First-principles data

Q: What does r²SCAN give for tetragonal TaMn₂Pt₉ (P4/mmm, tetragonal)?
A: The plasma energy ħω_p is 3.99 eV, the RMS Fermi velocity is 3.62 ×10⁵ m/s, the ρ0λ product is 12.8 ×10⁻¹⁶ Ω m², the ωp,min is 3.39 eV, the maximum plasma frequency is 4.26 eV and the ρλ along the most favorable axis is 11.5 ×10⁻¹⁶ Ω m².